Calculated properties

Formula & Symmetry & Functional & Result \\
\hline
Sc$_{5}$Ti$_{3}$N$_{8}$ & R$\bar{3}$m & r2SCAN & r2SCAN London penetration depth λ$_{L}$ in the clean limit, including any SOC correction 44 nm; r2SCAN superconducting coherence length in the clean limit, including any spin-orbit correction 1166 nm; electron–phonon coupling constant times mean square phonon energy (r2SCAN, including any spin–orbit correction) 933 meV²; logarithmic moment ω$_{log}$ of the Eliashberg spectral function at the r2SCAN level, after any spin-orbit correction 42.3 meV \\
Ni3As2 & Ibam & r2SCAN & r2SCAN London penetration depth λ$_{L}$ in the clean limit, including any SOC correction 56 nm; r2SCAN superconducting coherence length in the clean limit, including any spin-orbit correction 2240 nm; electron–phonon coupling constant times mean square phonon energy (r2SCAN, including any spin–orbit correction) 145 meV²; logarithmic moment ω$_{log}$ of the Eliashberg spectral function at the r2SCAN level, after any spin-orbit correction 17.0 meV \\
Mg$_{2}$ZrN$_{2}$ & P$\bar{3}$m1 & r2SCAN & r2SCAN London penetration depth λ$_{L}$ in the clean limit, including any SOC correction 57 nm; r2SCAN superconducting coherence length in the clean limit, including any spin-orbit correction 4945 nm; electron–phonon coupling constant times mean square phonon energy (r2SCAN, including any spin–orbit correction) 693 meV²; logarithmic moment ω$_{log}$ of the Eliashberg spectral function at the r2SCAN level, after any spin-orbit correction 37.8 meV \\
cubic Ag2 In1 Pr1 & No. 225 & r2SCAN & r2SCAN London penetration depth λ$_{L}$ in the clean limit, including any SOC correction 55 nm; r2SCAN superconducting coherence length in the clean limit, including any spin-orbit correction 1931 nm; electron–phonon coupling constant times mean square phonon energy 36.7 meV²; logarithmic moment ω$_{log}$ of the Eliashberg spectral function at the r2SCAN level, after any spin-orbit correction 5.7 meV \\